Calculated properties

| Crystal | Case | Method | Remark | Reaction energy of the ligand's uptake [eV] |
|---|---|---|---|---|
| fluorine-terminated m-HfO₂(-111) with a F surface density of 18.3 nm⁻² | reaction Hf(Me2amd)* + F* + H(Me2amd)(g) → Hf(Me2amd)2* + HF(g) (Me2amd = N,N'-dimethylacetamidinate) at a top Hf atom (originally bonded to 6 F; already out on the surface, 6.3 Å from its lattice site), restructured surface, 1.31 nm² supercell | r²SCAN+rVV10 | not checked against measurements; includes a rearrangement of the surface; the surface has many rebuilt forms, and lower ones may exist; the surface is metastable, as it has a lower form | -0.72 |